{"compound": "cubic AlZr₃C", "space_group": "Pm3̄m", "method": "HSE", "density of states within about 0.2 eV of the Fermi level [states/eV per atom]": 0.329}
{"compound": "hexagonal Co₃Ti₃GeSi₂", "space_group": "P6̄", "system": "+3% strain applied along the [0001] axis", "method": "WC", "density of states within about 0.2 eV of the Fermi level [states/eV per atom]": 0.680}
{"compound": "hexagonal PbAuY", "space_group": "P6₃/mmc", "system": "keeping the YCuPb lattice", "method": "GGA-PBEsol", "density of states within about 0.2 eV of the Fermi level [states/eV per atom]": 0.496}
{"compound": "orthorhombic Ni₄CoFe₂", "space_group": "Imm2", "method": "GGA-PBEsol", "density of states within about 0.2 eV of the Fermi level [states/eV per atom]": 0.963, "spin polarisation near the Fermi level [%]": -63.76, "largest spin moment on one atom [μB]": 2.632}
{"compound": "cubic AlPtLi₂", "space_group": "F4̄3m", "method": "HSE", "density of states within about 0.2 eV of the Fermi level [states/eV per atom]": 0.286, "mean Fermi velocity [10⁵ m/s]": 10.41}
{"compound": "tetragonal CuCdAs", "space_group": "I4₁md", "system": "keeping the CaCuAs lattice", "method": "r²SCAN", "density of states within about 0.2 eV of the Fermi level [states/eV per atom]": 0.323}
{"compound": "Nb8Ru", "space_group": "I4/mmm", "system": "-1% uniaxial strain along [100]", "method": "SG4", "density of states within about 0.2 eV of the Fermi level [states/eV per atom]": 0.979}
{"compound": "cubic InPd₃", "space_group": "Fm3̄m", "method": "r²SCAN", "density of states within about 0.2 eV of the Fermi level [states/eV per atom]": 0.377, "mean Fermi velocity [10⁵ m/s]": 7.088}
{"compound": "trigonal In₃Pt₂Co", "space_group": "P3̄m1", "method": "r²SCAN", "density of states within about 0.2 eV of the Fermi level [states/eV per atom]": 0.308, "spin polarisation near the Fermi level [%]": -10.40, "largest spin moment on one atom [μB]": 1.781}
{"compound": "tetragonal ZnHf₈", "space_group": "I4/mmm", "system": "at 2 GPa", "method": "GAM", "density of states within about 0.2 eV of the Fermi level [states/eV per atom]": 0.942}
{"compound": "orthorhombic Ir₄Nb₃HfCa₂", "space_group": "C222", "method": "HSE", "density of states within about 0.2 eV of the Fermi level [states/eV per atom]": 0.274}
{"compound": "BaIrGe", "space_group": "P4/nmm", "method": "BLYP", "density of states within about 0.2 eV of the Fermi level [states/eV per atom]": 0.610}
{"compound": "tetragonal Al₄AgCo₃", "space_group": "P4/mmm", "system": "at 1.5 GPa", "method": "r²SCAN", "density of states within about 0.2 eV of the Fermi level [states/eV per atom]": 0.449}
{"compound": "rhombohedral Al₅Ta", "space_group": "R32", "method": "TM", "density of states within about 0.2 eV of the Fermi level [states/eV per atom]": 0.219}
{"compound": "orthorhombic PdFe₃", "space_group": "Cmmm", "method": "DFT-LDA", "density of states within about 0.2 eV of the Fermi level [states/eV per atom]": 0.926, "mean Fermi velocity [10⁵ m/s]": 3.198, "spin polarisation near the Fermi level [%]": -22.40, "largest spin moment on one atom [μB]": 2.639}
{"compound": "cubic BiTi", "space_group": "P2₁3", "method": "HSE12", "density of states within about 0.2 eV of the Fermi level [states/eV per atom]": 0.361, "shear modulus (Hill average) [GPa]": 38.75, "Young's modulus (Hill average) [GPa]": 103.3, "elastic constant C11 [GPa]": 178.6, "elastic constant C12 [GPa]": 66.05, "elastic constant C44 [GPa]": 30.07}